Simulation summary

L12 CrPt3 (Pm-3m), dilute La solute by r²SCAN (remark: it replaces Cr; with a chemical potential of -1.19 eV for the replaced atom) → enthalpy of solution from the pure element -1.87 eV
hexagonal Cu₃Sn (No. 194), dilute S dopant by r²SCAN (remark: it replaces Sn; with a chemical potential of 0.0 eV for the replaced atom) → enthalpy of solution from the pure element 0.62 eV
ZrTi3N4 (Pm-3m), dilute Cu solute by r²SCAN (remark: it replaces Ti; with a chemical potential of -2.86 eV for the replaced atom) → enthalpy of solution from the pure element 1.21 eV
FeB-type TiSi (No. 62), dilute P dopant by r²SCAN (remark: it replaces Si; with a chemical potential of -0.59 eV for the replaced atom) → enthalpy of solution from the pure element -1.12 eV
Sc3S4 (C2/m), dilute As solute by r²SCAN (remark: it replaces S; with a chemical potential of -2.29 eV for the replaced atom) → enthalpy of solution from the pure element -0.78 eV
orthorhombic LaMnSi₂ (No. 63), dilute substitutional B impurity at the Si site by r²SCAN (remark: with a chemical potential of -0.33 eV for the replaced atom) → enthalpy of solution from the pure element 0.50 eV
TiCuGe (Pnma), dilute Ru solute by r²SCAN (remark: it replaces Cu; with a chemical potential of -0.05 eV for the replaced atom) → enthalpy of solution from the pure element -0.65 eV
CoGa3 (P42/mnm), dilute Cu solute by r²SCAN (remark: it replaces Ga; with a chemical potential of -0.14 eV for the replaced atom) → enthalpy of solution from the pure element 0.00 eV
L12 Mn₃Ge (No. 221), dilute substitutional C impurity at the Ge site by r²SCAN (remark: with a chemical potential of -0.48 eV for the replaced atom) → enthalpy of solution from the pure element 2.76 eV
Mn5Si3-type Zr₅Si₃, dilute Sb dopant by r²SCAN (remark: it replaces Si; with a chemical potential of -1.84 eV for the replaced atom) → enthalpy of solution from the pure element -1.50 eV
tetragonal NiRhP (No. 129), dilute Al dopant by r²SCAN (remark: it replaces P; with a chemical potential of -1.65 eV for the replaced atom) → enthalpy of solution from the pure element -1.26 eV
trigonal Cr₆CN₂ (No. 162), dilute Sn dopant by r²SCAN (remark: it replaces Cr; with a chemical potential of 0.0 eV for the replaced atom) → enthalpy of solution from the pure element 3.09 eV
orthorhombic TaB (No. 63), dilute substitutional Zr impurity at the Ta site by r²SCAN (remark: with a chemical potential of -1.28 eV for the replaced atom) → enthalpy of solution from the pure element -0.97 eV
Y3Rh2Si3 (Cmcm), dilute Sr solute by r²SCAN (remark: it replaces Y; with a chemical potential of -0.7 eV for the replaced atom) → enthalpy of solution from the pure element 0.67 eV
hexagonal BaNi₉As₅ (No. 194), dilute La dopant by r²SCAN (remark: it replaces Ba; with a chemical potential of -3.53 eV for the replaced atom) → enthalpy of solution from the pure element -3.77 eV
orthorhombic TiCoSi (No. 62), dilute As dopant by r²SCAN (remark: it replaces Si; with a chemical potential of -1.37 eV for the replaced atom) → enthalpy of solution from the pure element -1.45 eV
HfMnSb2 (P-3m1), dilute Te solute by r²SCAN (remark: it replaces Sb; with a chemical potential of -0.52 eV for the replaced atom) → enthalpy of solution from the pure element -0.92 eV
rock-salt ScSe (Fm-3m), dilute Mg solute by r²SCAN (remark: it replaces Sc; with a chemical potential of -0.27 eV for the replaced atom) → enthalpy of solution from the pure element 0.60 eV
tetragonal SrMg₄Sn₂ (No. 136), dilute Si dopant by r²SCAN (remark: it replaces Sn; with a chemical potential of -0.78 eV for the replaced atom) → enthalpy of solution from the pure element -0.26 eV
cubic Ti₈ON₇ (No. 225), dilute Au dopant by r²SCAN (remark: it replaces N; with a chemical potential of -2.92 eV for the replaced atom) → enthalpy of solution from the pure element 5.34 eV
Ni2Si (Pnma), dilute Cu solute by r²SCAN (remark: it replaces Si; with a chemical potential of -1.27 eV for the replaced atom) → enthalpy of solution from the pure element 0.13 eV
rock-salt NbN, dilute Si dopant by r²SCAN (remark: it replaces Nb; with a chemical potential of -0.69 eV for the replaced atom) → enthalpy of solution from the pure element 0.58 eV
AlB2-type ScB₂, dilute Rh dopant by r²SCAN (remark: it replaces Sc; with a chemical potential of -2.66 eV for the replaced atom) → enthalpy of solution from the pure element -0.76 eV
orthorhombic HfPdSb (No. 62), dilute Se dopant by r²SCAN (remark: it replaces Sb; with a chemical potential of -0.64 eV for the replaced atom) → enthalpy of solution from the pure element -0.19 eV
TaW7 (Im-3m), dilute Sn solute by r²SCAN (remark: it replaces W; with a chemical potential of 0.0 eV for the replaced atom) → enthalpy of solution from the pure element 1.82 eV
laitakarite (Bi₄Se₃), dilute Sb dopant by r2SCAN+rVV10 (remark: it replaces Bi; with a chemical potential of 0.0 eV for the replaced atom) → enthalpy of solution from the pure element -0.01 eV
MnPt (P4/mmm), dilute Ti solute by r²SCAN (remark: it replaces Mn; with a chemical potential of -1.23 eV for the replaced atom) → enthalpy of solution from the pure element -1.52 eV
VCr2C (Cmcm), dilute Ge solute by r²SCAN (remark: it replaces V; with a chemical potential of -1.2 eV for the replaced atom) → enthalpy of solution from the pure element 0.94 eV
η2-CuAl (No. 12), dilute Au dopant by r²SCAN (remark: it replaces Cu; with a chemical potential of -0.32 eV for the replaced atom) → enthalpy of solution from the pure element -0.54 eV
hexagonal Y₅Sn₃ (No. 193), dilute Mn dopant by r²SCAN (remark: it replaces Sn; with a chemical potential of -2.31 eV for the replaced atom) → enthalpy of solution from the pure element 0.41 eV
tetragonal Fe2B (I4/mcm), dilute V solute on Fe's site by r²SCAN (remark: with a chemical potential of -0.19 eV for the replaced atom) → enthalpy of solution from the pure element -0.27 eV
orthorhombic RuB₂ (No. 59), dilute Cr dopant by r²SCAN (remark: it replaces Ru; with a chemical potential of -0.94 eV for the replaced atom) → enthalpy of solution from the pure element -1.14 eV